Computed values

r2SCANh predicts that Cd$_{15}$PbGe$_{8}$Si$_{8}$P$_{32}$ (space group P$\bar{4}$) has an energy of formation of -0.2 eV/atom. r2SCAN+rVV10 predicts that Ca$_{3}$Nb$_{2}$S$_{7}$ (space group Cmc2$_{1}$) has a net moment of 0.0 μB/atom.